{"formula": "TaCu5", "sg": "P4/mmm", "case": "(101) slab, 7.8 Å film", "xc": "DFT-HSE06", "remark": "doubtful: it includes the strain energy of another functional's geometry", "surface energy [J/m²]": 1.79}
{"formula": "Sc2CoGa", "sg": "Fm-3m", "xc": "DFT-HSE06", "remark": "not the ground state; doubtful: it includes the strain energy of another functional's geometry", "formation energy [eV per atom]": -0.63}
{"formula": "TlAgMnSnBr6", "sg": "R3", "xc": "PBEsol+SOC", "largest spin moment on one atom [μB]": 4.328, "largest orbital moment on one atom, in size [μB]": 0.013, "energy of mixing from Tl2MnSnBr6 and Ag2MnSnBr6 in the R-3 structure [meV/atom]": 20.55}
{"formula": "Ag4Sn", "sg": "I4/m", "case": "(110) slab, 9.2 Å film", "xc": "MS-PBEl", "work function [eV]": 3.79}
{"formula": "In6GaTe4Se3", "sg": "Cm", "case": "neutral indium vacancy defect (Vac_In) (site 5 of 6), 42-atom cell", "xc": "MS-PBEl", "density of states within about 0.4 eV of the Fermi level [states/eV per atom]": 0.344}
{"formula": "La2SiBr2", "sg": "P-3m1", "xc": "mTASK", "calculated widest gap near the Fermi level [eV]": 1.043, "calculated gap between filled and empty levels [eV]": 1.043}
{"formula": "VPt", "sg": "P4/mmm", "case": "(110) surface, 13.2 Å film", "xc": "DFT-HSE06", "work function [eV]": 4.71}
{"formula": "Ti2PdSi2", "sg": "C2/m", "case": "substitutional arsenic on the silicon site (As_Si) (next to 3 Pd, 1 Si and 5 Ti), 1 in 12", "xc": "DFT-PBEsol", "density of states within about 0.4 eV of the Fermi level [states/eV per atom]": 0.610}
{"formula": "Sc2NbZn", "sg": "P4/mmm", "xc": "DFT-HSE06", "density of states within about 0.4 eV of the Fermi level [states/eV per atom]": 0.626}
{"formula": "FrZnAs", "sg": "P-6m2", "case": "substitutional indium on the zinc site (In_Zn), 1 in 12", "xc": "DFT-HSE06", "substitution energy [eV]": 0.93}
{"formula": "Sc3ZrSb2", "sg": "P-4m2", "case": "neutral zirconium-on-scandium antisite (Zr_Sc) (5-fold site), 24-atom cell, from the pure elements", "xc": "MACE-MPA-0 (machine-learned potential)", "formation energy [eV]": 0.37}
{"formula": "ZnInNO", "sg": "Pca21", "case": "(100) surface, 14.7 Å film", "xc": "HISS", "calculated smallest direct gap [eV]": 2.074}